Simulation summary

We ran MN15-L on CaB$_2$Te$_4$ (I4/m) and found that its directional harmonic mean hole mass ⟨1/m$_h$*⟩⁻¹ is 0.583 m₀.